According to transition-state theory on r2SCAN+rVV10, the reaction B-O-H* + Sn(NMe2)4 → B-O-Sn(NMe2)3* + HNMe2 (next cycle's ligand exchange; following O-H* + BCl3 → O-BCl2* + HCl and then O-BCl2* + H2O → O-BCl(OH)* + HCl and then O-BCl(OH)* + H2O → O-B(OH)2* + HCl; the grafted B is bonded to one O of the surface) on (101)-oriented alpha-cristobalite SiO2 with a silanol number of 4.9 OH/nm2 (all single silanols) (1.63 nm² cell) (remark: this method missed its lab check on barriers; a lower path may exist; the products lie above the transition state) has a log10 of the rate constant (s⁻¹) for reaction from the adsorbed state at 100 °C of 8.1, a log10 of the rate constant (s⁻¹) for reaction from the adsorbed state at 200 °C of 8.9, a log10 of the rate constant (s⁻¹) for reaction from the adsorbed state at 300 °C of 9.5 and a log10 of the rate constant (s⁻¹) for reaction from the adsorbed state at 400 °C of 9.9.
At the transition-state theory on HSE06-D3(BJ)//r2SCAN+rVV10 level, the reaction H2Se(g) → SeH* + H* (dissociative adsorption) at neighbouring atoms of two dimers in one row (bare Ge and bare Ge) on clean Ge(001)-2x1 (2.56 nm² cell) (remark: r2SCAN+rVV10 missed its lab check on barriers) shows a log10 of the rate constant in s⁻¹ from the adsorbed state at 300 °C of 11.4, a log10 of the rate constant in s⁻¹ from the adsorbed state at 400 °C of 11.5 and a log10 of the rate constant in s⁻¹ from the adsorbed state at 500 °C of 11.6.
At the transition-state theory on ωB97M-V//r2SCAN+rVV10 level, the reaction SnH4(g) + H* → SnH3* + H2(g) (exchange with a surface group; the molecule's Sn atom gives one of its own H atoms to the leaving group, and takes the surface's) at a surface Si atom at a step's edge on H-covered Si(001)-2×1 with unrebonded SB steps (4.73 nm² cell) (remark: not checked against measurements) shows a log10 of the rate constant in s⁻¹ from the adsorbed state at 800 °C of 3.2.
According to transition-state theory on HSE06-D3(BJ)//r2SCAN+rVV10 with a ωB97M-V cluster correction, the reaction N-H* + InCl3 → N-InCl2* + HCl (first ligand exchange) on β-phase Si3N4(0001) at coverages of 6.0 NH2 nm⁻² and 6.0 NH nm⁻² (1.50 nm² cell) (remark: r2SCAN+rVV10 missed its lab check on barriers; the products lie above the transition state) has a log10 of the rate constant (s⁻¹) for reaction from the adsorbed state at 100 °C of 0.6, a log10 of the rate constant (s⁻¹) for reaction from the adsorbed state at 200 °C of 3.0, a log10 of the rate constant (s⁻¹) for reaction from the adsorbed state at 300 °C of 4.6 and a log10 of the rate constant (s⁻¹) for reaction from the adsorbed state at 400 °C of 5.7.
At the transition-state theory on HSE06-D3(BJ)//r2SCAN+rVV10 level, the reaction SiCl3* → SiCl2* + Cl* (further dissociation; following Si2Cl6 → SiCl3* + SiCl3*; the grafted Si is bonded to one O of the surface; SiCl3 = trichlorosilyl) on bare (0001) surface of α-Al2O3 (1.37 nm² cell) (remark: not checked against measurements) shows a log10(k/s⁻¹) from the start of the reaction path at 100 °C of 11.0, a log10(k/s⁻¹) from the start of the reaction path at 200 °C of 11.4, a log10(k/s⁻¹) from the start of the reaction path at 300 °C of 11.6 and a log10(k/s⁻¹) from the start of the reaction path at 400 °C of 11.8.